DFT results

the gas-phase ion-pair formation e⁻ + SiH2(vinyl) → SiH(vinyl)⁺ + H⁻ + e⁻ / ωB97M-V//ωB97X-D3(BJ) (remark: not checked against measurements) / 0 K thermochemical threshold energy: 10.17 eV
polar dissociation of an isolated SiBr2I molecule to SiBrI⁺ and Br⁻ by electron impact / ωB97M-V//ωB97X-D3(BJ) (remark: not checked against measurements) / 0 K thermochemical threshold energy: 7.82 eV
gas-phase dissociative ionization e⁻ + SiMe2(NMe2) → SiMe2 + NMe2⁺ + 2 e⁻ / ωB97M-V//ωB97X-D3(BJ) (remark: not checked against measurements; a ground state's spin is unsure; the ion is taken intact, though it has a lower isomer) / 0 K thermochemical threshold energy: 11.59 eV
polar dissociation of an isolated TaF3Cl molecule to TaF3⁺ and Cl⁻ by electron impact / ωB97M-V//ωB97X-D3(BJ) (remark: not checked against measurements) / 0 K thermochemical threshold energy: 8.78 eV
gas-phase ion-pair formation e⁻ + CaMe → Ca⁺ + CH3⁻ + e⁻ / ωB97M-V//ωB97X-D3(BJ) (remark: not checked against measurements) / 0 K thermochemical threshold energy: 7.49 eV
the gas-phase dissociative electron attachment e⁻ + SnH2(AsH3) → SnH2⁻ + AsH3 / ωB97M-V//ωB97X-D3(BJ) (remark: not checked against measurements) / 0 K thermochemical threshold energy: -0.68 eV
gas-phase ion-pair formation e⁻ + Al(nPr)Cl → Al(nPr)⁺ + Cl⁻ + e⁻ / r2SCAN-D4//ωB97X-D3(BJ) (remark: not checked against measurements) / 0 K thermochemical threshold energy: 7.55 eV
gas-phase dissociative electron attachment e⁻ + Ir(OMe) → Ir + OCH3⁻ / PBE0-D3(BJ)//ωB97X-D3(BJ) (remark: not checked against measurements) / 0 K thermochemical threshold energy: 1.29 eV